Simulation summary

With DFT (LDA), we obtain for rutile-type TiO$_{2}$ (coherently strained (101) film, biaxial ε$_{∥}$ = -3%, P21/c symmetry) (remark: not checked against measurements) an energy of the strained cell relative to the stress-free cell of 71.4 meV per formula unit and an in-plane stress (σ$_{xx}$ + σ$_{yy}$)/2 (tensile positive) of -13.1 GPa.